Calculated properties

PET-OMat-S (machine-learned potential) run on ordered AlP0.8Sb0.2 (space group I-4, No. 82) finished: volume per atom = 22.4 Å³ per atom
DFT (PBE) run on CdHgSTe (space group Pmm2), -1% biaxial strain in the (001) plane finished: volume per atom = 31.1 Å³ per atom